Computed values

rev-vdW-DF2 predicts that BaMgSi [P4/nmm, #129] has a ρ of 3.78 g/cm^3, a decomposition energy (negative if stable) of -83 meV atom⁻¹ and a total density of states (TDOS) at EF of 0.11 per eV per atom. Experiment gives it a density of 3.81 g/cm³ (anti-PbFCl type, directly measured density).
r²SCAN gives 4H-AlN (temperature: 300) a c-axis lattice thermal conductivity at room temperature from the Boltzmann transport equation with r2SCAN of 207.27 W/mK. Experimentally, AlN (2H, P63mc) has a thermal conductivity of 2.85 W/(cm K).
r2SCAN+rVV10 gives Ba2BiF2 [I4/mmm, #139] a net magnetic moment μ of 0.00 μB/atom.
r2SCAN+rVV10 gives ThB2C [Cmmm, #65] a ρ of 8.78 g/cm^3, a decomposition energy (negative if stable) of 77 meV atom⁻¹, a cohesive energy of the solid of 7.16 eV atom⁻¹ and a total density of states (TDOS) at EF of 0.26 per eV per atom.